{"compound": "rock-salt NTi", "method": "DFT (r2SCAN)", "least plasma energy over polarisations [eV]": 7.85, "ratio of the second-greatest to the greatest of the three principal plasma energies": 1, "share of sunlight that a flat surface absorbs [%]": 23, "transmittance of daylight through a film 10 nm thick [%]": 72, "plasmonic quality −ε1/ε2 at 633 nm": 3.90, "reflectance at 633 nm [%]": 86}
{"compound": "La₂NO", "space_group": "R3̄m, No. 166", "method": "DFT (r2SCAN)", "least plasma energy over polarisations [eV]": 5.21, "ratio of the second-greatest to the greatest of the three principal plasma energies": 1, "share of sunlight that a flat surface absorbs [%]": 38, "transmittance of daylight through a film 10 nm thick [%]": 95, "plasmonic quality −ε1/ε2 at 633 nm": 2.96, "reflectance at 633 nm [%]": 72}
{"compound": "CCdTi₂ MAX phase", "system": "wavelength: 555, thickness: 200", "method": "DFT (PBEsol)", "least plasma energy over polarisations [eV]": 2.16, "ratio of the second-greatest to the greatest of the three principal plasma energies": 1, "reflectance at 555 nm [%]": 41, "plasmonic quality −ε1/ε2 at 555 nm": 0.00, "lightness L*": 71, "redness a*": -1}